First-principles data

CH3C adlayer/C49-TiSi2(021) (Si-terminated, a < c < b) (1.36 nm² cell) was studied in r²SCAN+rVV10//rev-vdW-DF2 (remark: not checked against measurements; the surface itself rearranges), where its adsorbate formation energy averaged over the layer, 8.8 nm⁻², with chemical potentials set by CH4(g) and H2(g) equals 2.45 eV and its adsorbate formation energy averaged over the layer, 11.1 nm⁻², with chemical potentials set by CH4(g) and H2(g) equals 2.79 eV. SiH-covered Mo(321) (1.11 nm² cell) was studied in rev-vdW-DF2 (remark: at best metastable in rev-vdW-DF2), where its adsorbate formation energy averaged over the layer, 16.2 nm⁻², with chemical potentials set by SiH4(g) and H2(g) equals -0.90 eV. Within rev-vdW-DF2, F-adatom-covered hexagonal MoSi2(10-11) (Si-terminated) (1.07 nm² cell) (remark: not checked against measurements) is found to have an average formation energy per adsorbate at a coverage of 0.9 nm⁻², relative to gas-phase F2 of -3.94 eV. CH3O-covered Ru(10-11) (0.93 nm² cell) was studied in rev-vdW-DF2, where its mean energy of formation per adspecies at a surface density of 9.7 nm⁻², relative to CH4(g), H2O(g) and H2(g) equals 0.61 eV and its mean energy of formation per adspecies at a surface density of 10.8 nm⁻², relative to CH4(g), H2O(g) and H2(g) equals 0.87 eV.